Simulation summary

When CaCu2GaAl (I-4m2) is calculated with PET-OMAD-S (machine-learned potential), the minimum optical phonon frequency ω_min at the Γ point (imaginary modes negative) is 113.3 cm-1.